First-principles data

With BEEF-vdW, we obtain for LaTa5N4 (C2/m) (compare: mixture) a formation energy calculated with the BEEF-vdW functional of -0.957 eV/atom, a BEEF-vdW ensemble standard deviation of the formation energy of 0.157 eV/atom, a spread of ΔE = E − E(competing-phase mixture) of 13 meV atom⁻¹ and a fraction of ensemble samples in which its formation from the competing phases is energetically favourable of 0.00 %. With BEEF-vdW, we obtain for Sn4As2Se (R-3m) (compare: mixture) (remark: relaxed again to a volume 9% larger than its try's) a formation energy calculated with the BEEF-vdW functional of -0.154 eV/atom, a BEEF-vdW ensemble standard deviation of the formation energy of 0.049 eV/atom, a spread of ΔE = E − E(competing-phase mixture) of 3 meV atom⁻¹ and a fraction of ensemble samples in which its formation from the competing phases is energetically favourable of 0.00 %. With BEEF-vdW, we obtain for SnS6 (P-1) (compare: mixture) (remark: relaxed again to a c axis 8% longer than its try's) a formation energy calculated with the BEEF-vdW functional of -0.148 eV/atom, a BEEF-vdW ensemble standard deviation of the formation energy of 0.031 eV/atom, a spread of ΔE = E − E(competing-phase mixture) of 6 meV atom⁻¹ and a fraction of ensemble samples in which its formation from the competing phases is energetically favourable of 0.00 %. Calculations on Ti2NiB3 (Pmmm) (compare: mixture) with BEEF-vdW yield a formation energy calculated with the BEEF-vdW functional of -0.889 eV/atom, a BEEF-vdW ensemble standard deviation of the formation energy of 0.069 eV/atom, a spread of ΔE = E − E(competing-phase mixture) of 3 meV atom⁻¹ and a fraction of ensemble samples in which its formation from the competing phases is energetically favourable of 0.00 %. With BEEF-vdW, we obtain for Ru2Pd3Sb5 (Pnma) (compare: mixture) a formation energy calculated with the BEEF-vdW functional of -0.262 eV/atom, a BEEF-vdW ensemble standard deviation of the formation energy of 0.127 eV/atom, a spread of ΔE = E − E(competing-phase mixture) of 10 meV atom⁻¹ and a fraction of ensemble samples in which its formation from the competing phases is energetically favourable of 5 %. With BEEF-vdW, we obtain for Mg3Co2 (P4_132) (compare: elements) a formation energy calculated with the BEEF-vdW functional of 0.051 eV/atom and a BEEF-vdW ensemble standard deviation of the formation energy of 0.079 eV/atom. Calculations on FeCoGe2 (P6/mmm) (compare: mixture) with BEEF-vdW yield a formation energy calculated with the BEEF-vdW functional of -0.088 eV/atom, a BEEF-vdW ensemble standard deviation of the formation energy of 0.095 eV/atom, a spread of ΔE = E − E(competing-phase mixture) of 56 meV atom⁻¹ and a fraction of ensemble samples in which its formation from the competing phases is energetically favourable of 49 %. Calculations on Pt3AlO2 (P-3m1) (compare: mixture) with BEEF-vdW yield a formation energy calculated with the BEEF-vdW functional of -1.285 eV/atom, a BEEF-vdW ensemble standard deviation of the formation energy of 0.216 eV/atom, a spread of ΔE = E − E(competing-phase mixture) of 4 meV atom⁻¹ and a fraction of ensemble samples in which its formation from the competing phases is energetically favourable of 0.00 %. With BEEF-vdW, we obtain for Zr4C3 (C2/c) (compare: mixture) a formation energy calculated with the BEEF-vdW functional of -0.805 eV/atom, a BEEF-vdW ensemble standard deviation of the formation energy of 0.178 eV/atom, a spread of ΔE = E − E(competing-phase mixture) of 1 meV atom⁻¹ and a fraction of ensemble samples in which its formation from the competing phases is energetically favourable of 100 %. With BEEF-vdW, we obtain for Nb3N2 (R-3c) (compare: mixture) a formation energy calculated with the BEEF-vdW functional of -0.920 eV/atom, a BEEF-vdW ensemble standard deviation of the formation energy of 0.168 eV/atom, a spread of ΔE = E − E(competing-phase mixture) of 18 meV atom⁻¹ and a fraction of ensemble samples in which its formation from the competing phases is energetically favourable of 7 %. Calculations on TaMnSi2 (Pbam) (compare: mixture) with BEEF-vdW yield a formation energy calculated with the BEEF-vdW functional of -0.491 eV/atom, a BEEF-vdW ensemble standard deviation of the formation energy of 0.216 eV/atom, a spread of ΔE = E − E(competing-phase mixture) of 42 meV atom⁻¹ and a fraction of ensemble samples in which its formation from the competing phases is energetically favourable of 69 %. With BEEF-vdW, we obtain for PdTa2O7 (C2/c) (compare: mixture) a formation energy calculated with the BEEF-vdW functional of -2.038 eV/atom, a BEEF-vdW ensemble standard deviation of the formation energy of 0.262 eV/atom, a spread of ΔE = E − E(competing-phase mixture) of 4 meV atom⁻¹ and a fraction of ensemble samples in which its formation from the competing phases is energetically favourable of 0.00 %. With BEEF-vdW, we obtain for Zr4W4Re5 (C2/m) (compare: mixture) a formation energy calculated with the BEEF-vdW functional of -0.229 eV/atom, a BEEF-vdW ensemble standard deviation of the formation energy of 0.041 eV/atom, a spread of ΔE = E − E(competing-phase mixture) of 12 meV atom⁻¹ and a fraction of ensemble samples in which its formation from the competing phases is energetically favourable of 0.00 %. With BEEF-vdW, we obtain for VBSeS3 (C2/m) (compare: mixture) (remark: relaxed again to a volume 10% larger than its try's) a formation energy calculated with the BEEF-vdW functional of -0.568 eV/atom, a BEEF-vdW ensemble standard deviation of the formation energy of 0.073 eV/atom, a spread of ΔE = E − E(competing-phase mixture) of 23 meV atom⁻¹ and a fraction of ensemble samples in which its formation from the competing phases is energetically favourable of 19 %. Calculations on Be3SiB2 (P31) (compare: mixture) with BEEF-vdW yield a formation energy calculated with the BEEF-vdW functional of -0.027 eV/atom, a BEEF-vdW ensemble standard deviation of the formation energy of 0.079 eV/atom, a spread of ΔE = E − E(competing-phase mixture) of 29 meV atom⁻¹ and a fraction of ensemble samples in which its formation from the competing phases is energetically favourable of 25 %.